Simulation summary

clean Si(001)-2×1, reaction H2O(g) → OH* + H* (dissociative adsorption) at neighbouring atoms of two dimers in one row (bare Si and bare Si), 2.36 nm² cell by transition-state theory on HSE06-D3(BJ)//r2SCAN+rVV10 (remark: r2SCAN+rVV10 missed its lab check on barriers; the path was followed in a higher electronic state) => lg(r/s⁻¹) per free surface site, gas → TS, 1 Torr, 600 °C 4.8, lg(r/s⁻¹) per free surface site, gas → TS, 1 Torr, 800 °C 4.4, lg(r/s⁻¹) per free surface site, gas → TS, 1 Torr, 1000 °C 4.1, lg(k/s⁻¹), adsorbed state → TS, at 400 °C 10.2, lg(k/s⁻¹), adsorbed state → TS, at 600 °C 10.7, lg(k/s⁻¹), adsorbed state → TS, at 800 °C 11.0
α-cristobalite SiO2(101) slab terminated by 4.9 single Si–OH groups per nm² of surface, etch step (*O)3SiH + HF(g) → (*O)2SiHF + *OH (HF breaking the Si-O back bond), 1.63 nm² cell by transition-state theory on r2SCAN+rVV10 (remark: this method missed its lab check on barriers) => common logarithm of the rate in s⁻¹ per empty site for crossing the barrier from the gas at 1 Torr and 250 °C -4.9, common logarithm of the rate in s⁻¹ per empty site for crossing the barrier from the gas at 1 Torr and 600 °C -1.9, log₁₀[k(25 °C)/s⁻¹] for reaction from the adsorbed complex -11.5, log₁₀[k(250 °C)/s⁻¹] for reaction from the adsorbed complex -1.3, log₁₀[k(600 °C)/s⁻¹] for reaction from the adsorbed complex 4.1